[HSE06] Sb3Se4 (P63/m): electronic density of states near the Fermi level (within about 0.4 eV) = 0.371 states/eV per atom
[r²SCAN] Ti2Ni12Si7 (P-3, No. 147): electronic density of states near the Fermi level (within about 0.4 eV) = 0.556 states/eV per atom
[mTASK] IrRhZnAl (P-43m, No. 215): electronic density of states near the Fermi level (within about 0.4 eV) = 0.256 states/eV per atom
[PBEsol] LaRuMnSi2 (F222, No. 22): electronic density of states near the Fermi level (within about 0.4 eV) = 0.718 states/eV per atom, spin polarization P close to the Fermi level = -30.51 %, maximum local spin moment = 2.066 μB, ΔE relative to the I-4m2 configuration = 19.75 meV per atom
[PBEsol] La3Rh4Ge4 (Immm, No. 71), (001) plane strained biaxially by +3%, remaining dimensions unchanged: electronic density of states near the Fermi level (within about 0.4 eV) = 0.635 states/eV per atom, strain energy per atom = 27.45 meV per atom, ⟨σ_∥⟩ (tension positive) = 6.932 GPa
[TASK] BaGdFe4O7 (I-4, No. 82): electronic density of states near the Fermi level (within about 0.4 eV) = 0.357 states/eV per atom, spin polarization P close to the Fermi level = -100 %, maximum local spin moment = 6.759 μB
[r²SCAN] Hf3ZrC2 (Pm, No. 6): electronic density of states near the Fermi level (within about 0.4 eV) = 0.533 states/eV per atom, ΔE relative to the R-3m configuration = -0.087 meV per atom
[r²SCAN] In5BP6 (C2/m, No. 12), at a pressure of 20 GPa: electronic density of states near the Fermi level (within about 0.4 eV) = 0.302 states/eV per atom
[r²SCAN] Sc7Pd2Te2 (Imm2, No. 44), at the lattice parameters of Sc7Ni2Te2: electronic density of states near the Fermi level (within about 0.4 eV) = 0.835 states/eV per atom
[r²SCAN] Sc2Hf2Pd9Pt3 (I4/mmm): electronic density of states near the Fermi level (within about 0.4 eV) = 0.460 states/eV per atom
[LDA] Ga2SbPAs2 (P3m1, No. 156), at the lattice parameters of Ga2AlPAs2: electronic density of states near the Fermi level (within about 0.4 eV) = 0.232 states/eV per atom
[AM05] AuIn2 (Pnma, No. 62): electronic density of states near the Fermi level (within about 0.4 eV) = 0.387 states/eV per atom